Calculated properties

MoO2Cl2 adsorbed on a full inhibitor layer of butanoic acid (bound by nPrCOOH → C4H7O2* + ½ H2; 5.6 per nm²), less one molecule per cell, on TiN (100), bare (1.78 nm² cell) was studied in optB88-vdW//r2SCAN+rVV10 (remark: not checked against measurements; it binds more strongly between the inhibitors; the adsorbed precursor is ionized, so this holds only at about one per cell), where its molecular E$_{ads}$, negative for exothermic adsorption equals -0.82 eV. Within transition-state theory on r2SCAN+rVV10, the reaction O-H* + MoCl5 → O-MoCl4* + HCl at a full inhibitor layer of acetylacetone (enol) (bound by Hacac + OH* → C5H7O2* + H2O; 3.3 per nm²) on amorphous HfO2 with 6.7 OH per nm² (1.19 nm² cell, gas at 10 Pa) (remark: not checked against measurements; a product has no bond to the surface, and might desorb; a surface atom is drawn up, over an unknown barrier; an electron may have moved between the precursor and the surface; from a constrained structure, not a true saddle; one patch of a glass that a learned potential made; the adsorbed precursor is ionized, so this holds only at about one per cell; with estimated vibrations) is found to have a log10 of the net turnover frequency in s⁻¹ at 250 °C, neglecting competing reactions of -2.5, a log10 of the net turnover frequency in s⁻¹ at 400 °C, neglecting competing reactions of -2.4 and a log10 of the net turnover frequency in s⁻¹ at 550 °C, neglecting competing reactions of -2.3. Within transition-state theory on optB88-vdW//r2SCAN+rVV10, the reaction Ru(tmm)(CO)3 → Ru(CO)3* + tmm* (Ru(tmm)(CO)3 = tricarbonyl(trimethylenemethane)ruthenium) on bare copper(110) (1.08 nm² cell, gas at 10 Pa) (remark: r2SCAN+rVV10 missed its lab check on sticking probabilities; a higher saddle may lie on the way; crowded by its periodic images) is found to have a log10(k$_{rev}$/s⁻¹) at 250 °C of 7.0. Hydridodimethylaluminium adsorbed on a-SiO$_{2}$ with a surface OH coverage of 4.1 per nm² (1.45 nm² cell) was studied in optB88-vdW//r2SCAN+rVV10 (remark: not checked against measurements; one patch of a glass that a learned potential made; the slab has a lower form), where its molecular E$_{ads}$, negative for exothermic adsorption equals -1.30 eV. Within transition-state theory on r2SCAN+rVV10, the reaction [C8H17S]* + HfCp(NMe2)3 → NMe2* + [C8H17S]Hf(C5H5)(NMe2)2 (HfCp(NMe2)3 = (cyclopentadienyl)tris(dimethylamido)hafnium) at a full inhibitor layer of 1-octanethiol (bound by OctSH → C8H17S* + ½ H2; 5.7 per nm²) on bare ruthenium(0001) (1.57 nm² cell, gas at 10 Pa) (remark: not checked against measurements; from a constrained structure, not a true saddle; with estimated vibrations) is found to have a log₁₀ of the Arrhenius prefactor for the surface reaction starting from the adsorbed state, in s⁻¹, at 250 °C of 8.4 and a log10 of the first-order rate constant for reaction of the adsorbed species, in s⁻¹, at 250 °C of -82.3. The reaction MoOCl4 → MoCl2* + O* + Cl* + Cl* (in which further bonds part too) on W(110) + (2×1)-O(3-fold hollow) at θ = 1/2 (1.13 nm² cell) was studied in r2SCAN+rVV10 (remark: not checked against measurements), where its energy of the adsorbed products relative to the separated reactants equals -5.25 eV.